crystal, system, functional, remark, core-level Zr 3d5/2 binding-energy shift (relative to Zr bonded to 3 N and 5 C in gaseous ZrCp(NMe2)3) [eV]
OH-terminated α-cristobalite SiO2(101) bearing 4.9 single Si–OH groups per square nanometer, "Zr atom (in C11H24N3Zr; bonded to 3 N and 5 C, and to O of the surface) of reacted ZrCp(NMe2)3 (turned into C11H24N3Zr (with H from the slab, on O)), adsorption density 0.61 nm⁻²", HSE06 ΔSCF on r²SCAN+rVV10 geometries, not checked against measurements; other products may be lower; less sure for a transition metal in a compound, 1.01